{"compound": "monoclinic ReFe", "space_group": "C2/m", "method": "DFT-r2SCAN", "remark": "doubtful: a missing or small moment may come from starting with too little spin, or none", "formation enthalpy [eV per atom]": 0.4}
{"compound": "tetragonal Sr2CuMnO3Se", "space_group": "P4/nmm", "method": "DFT-HSE06", "magnetic moment per atom [μB/atom]": 0.5}
{"compound": "Li8Ge", "space_group": "I4/mmm", "method": "WC", "remark": "doubtful: it includes the strain energy of another functional's geometry", "formation enthalpy [eV per atom]": -0.1}
{"compound": "tetragonal VCoGe2", "space_group": "P4/nmm", "system": "-0.5% biaxial strain in the (001) plane", "method": "DFT-r2SCAN", "cell length a [angstrom]": 3.612, "unit-cell edge length c [angstrom]": 8.193, "density [g/cc]": 7.927, "average nearest-neighbor distance ⟨dNN⟩ [angstrom]": 2.458, "shortest Co nearest-neighbour distance [angstrom]": 2.318, "d_max from Co to its first coordination shell [angstrom]": 2.798}
{"compound": "BaSrPb", "space_group": "P4/nmm", "system": "on the lattice of BaCaPb", "method": "HISS", "calculated band gap Eg [eV]": 0.4}
{"compound": "NaLi2Rh3S6", "space_group": "R-3", "method": "DFT-HSE06", "remark": "doubtful", "me* [m_0]": 0.56}
{"compound": "trigonal Al2Ga2SSe5", "space_group": "P-3m1", "method": "DFT (LDA)", "density of states within about 0.2 eV of the Fermi energy [states/eV per atom]": 0.167}
{"compound": "Cs4CrGeBr12", "space_group": "R-3m", "system": "+3% uniaxial strain along [0001], other dimensions held", "method": "DFT-PBEsol", "density of states within about 0.4 eV of the Fermi energy [states/eV per atom]": 0.792, "electron spin polarization in an energy window around EF [%]": 29.11, "highest spin moment of any atom [Bohr magnetons]": 2.162, "E(ε) − E(0) [meV atom⁻¹]": 1.759, "applied uniaxial stress (σ > 0 for tension) [GPa]": 0.533}
{"compound": "cubic VGaF3", "space_group": "Pm-3m", "system": "-1% biaxial strain in the (001) plane", "method": "SevenNet-0 (machine-learned potential)", "mean atomic volume [Å³/atom]": 15}
{"compound": "rhombohedral Hg8SeTe7", "space_group": "R3m", "method": "MACE-MPA-0 (machine-learned potential)", "softest optical mode frequency at q = 0 (negative if unstable) [cm^-1]": 12.89}
{"compound": "trigonal Mn2FeCoNi2", "space_group": "P3m1", "method": "DFT-PBEsol", "formation enthalpy [eV per atom]": 0.1}
{"compound": "rhombohedral Pd3Au2Sn3", "space_group": "R-3m", "method": "PET-OMAD-S (machine-learned potential)", "softest optical mode frequency at q = 0 (negative if unstable) [cm^-1]": -38.46}
{"compound": "orthorhombic Nb4Mn4As7", "space_group": "Fmm2", "method": "DFT-PBE", "highest spin moment of any atom [Bohr magnetons]": 2.150}
{"compound": "orthorhombic NbMoO5", "space_group": "Pmma", "method": "DFT-r2SCAN", "mean atomic volume [Å³/atom]": 12}
{"compound": "tetragonal ScVNO", "space_group": "P4/mmm", "method": "DFT-r2SCAN", "formation enthalpy [eV per atom]": -2.3}
{"compound": "monoclinic Ba2GeSe4", "space_group": "P21/m", "system": "+1% biaxial strain in the (100) plane", "method": "DFT-PBEsol", "me* [m_0]": 0.32}
{"compound": "rhombohedral Ba3NiO4", "space_group": "R-3c", "system": "+2% uniaxial strain along [0001], other dimensions held", "method": "DFT-r2SCAN", "magnetic moment per atom [μB/atom]": 0.2}
{"compound": "W2Pt2AgAu", "space_group": "Imma", "method": "DFT-PBEsol", "mean atomic volume [Å³/atom]": 16}
{"compound": "CdZn2S2Se", "space_group": "R3m", "method": "PET-OMAD-S (machine-learned potential)", "elastic stiffness coefficient c44 [GPa]": 21.59, "Voigt-Reuss-Hill Poisson ratio ν_VRH": 0.327, "vL (polycrystal) [km/s]": 4.485, "polycrystalline transverse sound velocity [km/s]": 2.273, "Debye temperature from elastic constants [K]": 270.9}
{"compound": "hexagonal Nb3GaC2", "space_group": "P63/mmc", "system": "on the lattice of W3GaC2", "method": "DFT-r2SCAN", "density of states within about 0.4 eV of the Fermi energy [states/eV per atom]": 0.263}
{"compound": "W7Si", "space_group": "I4/mmm", "system": "on the lattice of Ta7Si", "method": "DFT-PBEsol", "calculated band gap Eg [eV]": 0.0}
{"compound": "15R-zinc monosulfide", "system": "+4.5% biaxial strain in the (0001) plane, other dimensions held", "method": "Stillinger-Weber (force field)", "E(ε) − E(0) [meV atom⁻¹]": 39.62, "average in-plane normal stress (+ tensile, − compressive) [GPa]": 7.133}
{"compound": "orthorhombic Mg6Pd2AlGa", "space_group": "Pmm2", "system": "-1% uniaxial strain along [010]", "method": "DFT-r2SCAN", "calculated band gap Eg [eV]": 0.0}
{"compound": "CoPt2AgAl4", "space_group": "Pmmm", "method": "mBEEF", "remark": "doubtful: it includes the strain energy of another functional's geometry", "formation enthalpy [eV per atom]": -0.8}
{"compound": "tetragonal Ti2Co3Al3", "space_group": "P4mm", "method": "DFT-HSE06", "density of states within about 0.2 eV of the Fermi energy [states/eV per atom]": 0.340}
{"compound": "Mg4Sc5Ni", "space_group": "P4/mmm", "method": "DFT-r2SCAN", "cell length a [angstrom]": 3.222, "unit-cell edge length c [angstrom]": 21.05, "density [g/cc]": 2.892, "average nearest-neighbor distance ⟨dNN⟩ [angstrom]": 3.049, "shortest Sc nearest-neighbour distance [angstrom]": 2.723, "d_max from Sc to its first coordination shell [angstrom]": 3.253}
{"compound": "cubic VRu7", "space_group": "Fm-3m", "method": "DFT-HSE06", "formation enthalpy [eV per atom]": 0.0}
{"compound": "Ag2GeSTe2", "space_group": "Cmc21", "method": "DFT-PBEsol", "formation enthalpy [eV per atom]": -0.1}
{"compound": "tetragonal In4AlP5", "space_group": "I-4m2", "method": "GFN1-xTB (tight binding)", "softest optical mode frequency at q = 0 (negative if unstable) [cm^-1]": 47.59}
{"compound": "hexagonal Co4Fe3Pd", "space_group": "P-6m2", "method": "PBEsol+SOC", "calculated band gap Eg [eV]": 0.0}
{"compound": "trigonal CrMoCN", "space_group": "P3m1", "system": "-2% biaxial strain in the (0001) plane", "method": "r2SCAN+rVV10", "mean atomic volume [Å³/atom]": 9}
{"compound": "monoclinic C2H4Sb4", "space_group": "P21/c", "system": "+2% biaxial strain in the (010) plane, other dimensions held", "method": "HSE06+D3(BJ)", "calculated band gap Eg [eV]": 0.0}